First-principles data

## a-InGaZnO4 (low density, 4.75 g/cc), O atom (bonded to 2 In and 1 Ga; 3.63 Å from the defect) at an O vacancy (charge +2; the missing O was bonded to 3 In; nearest metals In at 2.4 Å, In at 2.6 Å, In at 2.9 Å, Zn at 3.1 Å and In at 4.0 Å)
r2SCAN results
remark: such values missed their lab check; a learned potential made the glass; the sign means little, as η is near 1
electric quadrupole coupling constant C_Q of the O-17 nucleus: 4.13 MHz
quadrupole asymmetry parameter η: 1

## amorphous oxide with a metal composition of In:Ga:Zn = 3:2:1, O atom (bonded to 1 In and 2 Ga; 3.32 Å from the defect) at an O vacancy (charge 0; the missing O was bonded to 3 In and 1 Ga; nearest metals In at 1.4 Å, Ga at 2.1 Å, In at 2.3 Å, In at 2.6 Å and Zn at 3.3 Å)
LAK on r²SCAN geometries results
remark: such values missed their lab check; a learned potential made the glass; it may ionize in a larger cell
electric quadrupole coupling constant C_Q of the O-17 nucleus: 5.71 MHz

## amorphous In-Ga oxide (In:Ga = 1:5), O atom (bonded to 1 In and 2 Ga; 3.77 Å from the defect) at an O vacancy (charge +2; the missing O was bonded to 2 In and 2 Ga; nearest metals Ga at 2.0 Å, In at 2.4 Å, In at 3.0 Å, Ga at 3.1 Å and In at 3.3 Å)
LAK on r²SCAN geometries results
remark: such values missed their lab check; a learned potential made the glass; includes a lasting rearrangement of the glass
electric quadrupole coupling constant C_Q of the O-17 nucleus: 5.04 MHz

## amorphous oxide with a metal composition of In:Ga:Zn = 3:1:2, O atom (bonded to 3 In and 1 Zn; 3.60 Å from the defect) at an O vacancy (charge 0; the missing O was bonded to 2 In and 1 Ga; nearest metals In at 1.7 Å, In at 1.9 Å, Ga at 2.3 Å, In at 3.3 Å and In at 3.7 Å)
r2SCAN results
remark: such values missed their lab check; a learned potential made the glass; it may ionize in a larger cell
electric quadrupole coupling constant C_Q of the O-17 nucleus: 3.62 MHz
quadrupole asymmetry parameter η: 0.44

## amorphous oxide with a metal composition of In:Ga:Zn = 1:1:4, O atom (bonded to 4 Zn; 3.64 Å from the defect) at an O vacancy holding one H (charge -1; as H on metal; the missing O was bonded to 1 Ga and 2 Zn; nearest metals Ga at 1.9 Å, Zn at 2.0 Å, Zn at 2.5 Å, Zn at 3.5 Å and Zn at 3.6 Å)
LAK on r²SCAN geometries results
remark: such values missed their lab check; a learned potential made the glass; metals trap two of the electrons, and in HSE06 such forms are almost never as stable as charge +1; includes a lasting rearrangement of the glass
electric quadrupole coupling constant C_Q of the O-17 nucleus: 2.64 MHz

## In-Zn-O in the amorphous phase (In:Zn at. ratio 1:1), O atom (neighbours Zn at 1.92 Å (which has 4 O), Zn at 2.02 Å (4 O), In at 2.13 Å (6 O), Zn at 2.45 Å (5 O); 2.28 Å from the defect) at an O vacancy (charge 0; the missing O was bonded to 1 In and 3 Zn; nearest metals In at 1.5 Å, Zn at 1.7 Å, Zn at 2.4 Å, Zn at 2.4 Å and In at 3.4 Å)
HSE06 on r²SCAN geometries results
remark: such values missed their lab check; a learned potential made the glass; the sign means little, as η is near 1
electric quadrupole coupling constant C_Q of the O-17 nucleus: 2.90 MHz
quadrupole asymmetry parameter η: 0.90

## amorphous In-Zn oxide (In:Zn = 1:5), O atom (bonded to 1 In and 3 Zn at 1.96 to 2.13 Å) (the higher in coupling of 2 such), defect-free, quenched sample 2
HSE06 on r²SCAN geometries results
remark: such values missed their lab check; a learned potential made the glass
electric quadrupole coupling constant C_Q of the O-17 nucleus: 1.91 MHz

## Ga-Zn-O in the amorphous phase (Ga:Zn at. ratio 1:2), O atom (bonded to 2 Ga and 1 Zn; 2.76 Å from the defect) at interstitial H (charge -1; as H on metal; nearest metals Zn at 1.7 Å, Zn at 1.7 Å, Zn at 2.6 Å, Ga at 2.6 Å and Zn at 3.4 Å)
HSE06 on r²SCAN geometries results
remark: such values missed their lab check; a learned potential made the glass; usually not the lowest form at this charge
electric quadrupole coupling constant C_Q of the O-17 nucleus: 5.96 MHz